Interstitial vanadium diffusion in diamond (carbon) (path: the lowest for long-range travel, charge 0) was studied in r2SCAN meta-GGA, where its E$_m$ equals 2.11 eV.